{"compound": "a-InGaZnO (In:Ga:Zn = 1:3:2)", "system": "O atom (bonded to 2 Ga and 1 Zn; 3.10 Å from the defect) at an O vacancy (charge +2; the missing O was bonded to 3 Ga; nearest metals Ga at 1.9 Å, Ga at 1.9 Å, Ga at 2.4 Å, Zn at 2.7 Å and Zn at 3.1 Å)", "method": "HSE06 on r²SCAN geometries", "remark": "such values missed their lab check; a learned potential made the glass", "¹⁷O quadrupole coupling C_Q (eQV_zz/h) [MHz]": 5.08}